Simulation summary

## cleavage of adsorbed Si2H6 into 2 surface-bound SiH3 fragments on the (0001) surface of ruthenium already carrying 2.5 acetylacetonate groups per square nanometer, 1.59 nm² cell, acac: acetylacetonate
harmonic transition-state theory on RPBE//rev-vdW-DF2 results
log10 of the backward rate constant in s⁻¹ (300 °C, per site at unit coverages): 11.5

## dissociation of adsorbed CH4 into adsorbed CH3 and H on Ir(100)
harmonic transition-state theory on RPBE//rev-vdW-DF2 results
log10 of the backward rate constant in s⁻¹ (300 °C, per site at unit coverages): 8.3
log10 of the reaction probability per collision from the gas (300 °C): -7.4

## CH3CH2I* → CH3CHI* + H* on Rh(111) precovered with 9.9 CO/nm², slab cell with a surface area of 1.01 nm²
harmonic transition-state theory on rev-vdW-DF2 results
remark: this method missed its lab check on clean surfaces' barriers; the layer rearranges into a higher form than its reference, and a lower one may exist; an adsorbed state may be short-lived
log10 of the backward rate constant in s⁻¹ (300 °C, per site at unit coverages): 8.8

## adsorbed CH3CH2CH2CH3 → adsorbed CH3CH2CH2CH2 + adsorbed H on θ-CuAl2(101) with Al/Cu termination
harmonic transition-state theory on RPBE//rev-vdW-DF2 results
log10 of the backward rate constant in s⁻¹ (300 °C, per site at unit coverages): 0.1
log10 of the reaction probability per collision from the gas (300 °C): -20.9